Calculated properties

compound & symmetry & functional & remark & result & measured \\
\hline
rhombohedral Cr$_2$O$_3$(0001) with a cubic Au(111) overlayer & - & r2SCAN+rVV10 & - & shortest nearest-neighbour distance across the interface 2.80 angstrom; interface dipole 1.20 eV & - \\
monoclinic NiPS$_3$(001) with a hexagonal WSe$_2$(0001) overlayer & - & r2SCAN+rVV10 with HSE06 band edges & - & VBM of WSe$_2$ relative to NiPS$_3$ 1.71 eV; CBM of WSe$_2$ relative to NiPS$_3$ 0.128 eV & - \\
cubic BaSnO$_3$(100) with a tetragonal W$_2$B(211) overlayer & - & r2SCAN+rVV10 & - & shortest nearest-neighbour distance across the interface 2.03 angstrom; interface dipole 1.14 eV & - \\
orthorhombic PbZrO$_3$(100) with a rhombohedral GaBO$_3$(10$\bar{1}$4) overlayer & - & r2SCAN+rVV10 & - & work of separation 0.815 J m⁻²; shortest nearest-neighbour distance across the interface 1.94 angstrom; interface dipole 0.792 eV & - \\
monolayer SnS$_2$ stacked on monolayer SnSe$_2$ & - & r2SCAN+rVV10 with HSE06 band edges & this method failed a lab check: barrier for holes & VBM of SnSe$_2$ relative to SnS$_2$ 0.870 eV & - \\
cubic GaN(110) with a TiO$_2$(101) (I4$_1$/amd) overlayer & - & r2SCAN+rVV10 with HSE06 band edges & - & VBM of TiO$_2$ relative to GaN -1.71 eV; CBM of TiO$_2$ relative to GaN -1.12 eV & the interface of GaN with TiO2: valence band offset = 0.09 eV (GaN's edge is the higher, oxidised Ti film, XPS), conduction band offset = 0.34 eV (GaN's edge is the higher, oxidised Ti film, XPS) \\
trigonal BaMg$_2$Bi$_2$(0001) with a cubic CaSe(100) overlayer & - & r2SCAN+rVV10 & - & work of separation 0.731 J m⁻²; shortest nearest-neighbour distance across the interface 2.68 angstrom; interface dipole -0.676 eV & - \\
trigonal Te(10$\bar{1}$0) with a tetragonal ZrO$_2$(001) overlayer & - & r2SCAN+rVV10 & - & work of separation 0.344 J m⁻²; shortest nearest-neighbour distance across the interface 2.85 angstrom; interface dipole 0.510 eV & - \\
hexagonal WS$_2$(0001) with a hexagonal ZnO(0001)A overlayer & - & r2SCAN+rVV10 & - & work of separation 0.585 J m⁻²; shortest nearest-neighbour distance across the interface 2.59 angstrom; interface dipole 0.517 eV & - \\
cubic CdTe(110) with a TiO$_2$(110) (P4$_2$/mnm) overlayer & - & r2SCAN+rVV10 with HSE06 band edges & - & VBM of TiO$_2$ relative to CdTe -2.48 eV; CBM of TiO$_2$ relative to CdTe -0.396 eV & the interface of TiO2 with CdTe: conduction band offset = 0.7 eV (CdTe's edge is the higher, from measured band energies plus literature band gaps, XPS and UPS) \\
cubic C(100) with a tetragonal Zr$_3$Te(100) overlayer & - & r2SCAN+rVV10 & - & shortest nearest-neighbour distance across the interface 2.13 angstrom & - \\
trigonal MgBr$_2$(0001) with a hexagonal C(0001) overlayer & - & r2SCAN+rVV10 & - & shortest nearest-neighbour distance across the interface 3.50 angstrom; interface dipole -0.104 eV & - \\
NbTi$_2$AgTe$_6$ (3 0 1) & C2/m, #12 & r²SCAN & - & work function Φ 4.9 eV & - \\
MgCl2(0001)/Cs2PtCl6(111) interface & - & r2SCAN+rVV10 with HSE06 band edges & - & VBM of MgCl$_2$ relative to Cs$_2$PtCl$_6$ -1.58 eV; CBM of MgCl$_2$ relative to Cs$_2$PtCl$_6$ 2.27 eV & - \\
SiC(110) (F$\bar{4}$3m) with a cubic ZnGa$_2$O$_4$(110) overlayer & - & r2SCAN+rVV10 & - & work of separation 2.36 J m⁻²; shortest nearest-neighbour distance across the interface 1.65 angstrom; interface dipole 0.198 eV & - \\
HfPa$_2$SiN$_2$ & P6$_3$/mmc, #194 & r²SCAN & - & elastic shear modulus 98 GPa; Young modulus 245 GPa & - \\